First-principles data

Q: What does r2SCAN+D3(BJ) give for an orthorhombic HfSi$_{2}$C$_{3}$(100) slab (Imm2) (thickness t = 4.8 Å)?
A: The valence band maximum below the vacuum level is 4.33 eV.